First-principles data

near-interface Si vacancy, SiO2 on relaxed (001) Si0.5Ge0.5, 8.9 Å from interface 2 on the Si0.5Ge0.5 side, at a site with 2 Ge and 2 Si nearest neighbours by HISS (remark: one site in one model; the same calculation in HSE06 missed its lab check) → (+1/0) charge transition level above the VBM of Si0.5Ge0.5 0.05 eV